Simulation summary

r2SCAN gives orthorhombic intermetallic ThCoNi₄ (space group Amm2, #38) a maximum local magnetic moment of 1.55 Bohr magnetons, a spontaneous magnetization of 0.35 T, an absolute DOS spin polarization at EF of 49 % and a FM stabilisation energy against the most favourable competing order of 94.4 meV per magnetic atom.
r2SCAN gives triclinic YB₃O₆ (space group P1, #1) a formation energy per atom of -2.89 eV per atom.
r2SCAN gives monoclinic sodium manganese selenide NaMnSe₂ (space group C2/m, #12) a net spin moment of 0.00 μB/atom.
PBE gives cubic Na₂S a modulus of elasticity in shear of 18.1 GPa and a modulus of elasticity in tension of 45 GPa.
PBE gives tetragonal BeSO₄ (space group I4̄, #82) an incompressibility of 33 GPa.
r²SCAN+U gives monoclinic manganese oxide Mn₅O₉ (space group P2/m, #10) a V/N of 10.2 Å^3/atom.
r²SCAN+rVV10 gives kesterite-type Cu₂ZnSnS₄ a theoretical energy gap of 0.49 eV.
HSE06 predicts that rhombohedral AlHTe (space group R3̄, #148) has a theoretical minimum vertical gap between the valence and conduction bands of 3.81 eV.